HSE06 predicts that Ta2NbWCo8 (space group P3m1, #156) has a density of states within about 0.4 eV of the Fermi energy of 0.513 states/eV per atom, a spin polarization P close to the Fermi level of -7.38 % and a maximum local spin moment of 2.177 μ_B. HSE06 gives a neutral vacant oxygen site (site 2 of 2) in La2IrRhP2O2 (space group P-4m2, #115) (32-atom cell) a density of states within about 0.4 eV of the Fermi energy of 0.339 states/eV per atom. r2SCAN gives Mg2Ni10As3P (space group C2, #5) a density of states within about 0.4 eV of the Fermi energy of 0.588 states/eV per atom and a mixing enthalpy with respect to Immm MgNi5P2 and Immm MgNi5As2 of 3.033 meV atom⁻¹. PBEsol predicts that MnPt4Pd3 (space group C2/m, #12) has a density of states within about 0.4 eV of the Fermi energy of 1.182 states/eV per atom, a spin polarization P close to the Fermi level of 18.21 % and a maximum local spin moment of 3.683 μ_B.